Crystal	Space group	Method	E_mix (ref. CaPbHgO₂Cl₂ and CaSnHgO₂Cl₂, both Cm) [meV per atom]
Ca3Sn2PbHg3O6Cl6	Cm	HSE06	-4.140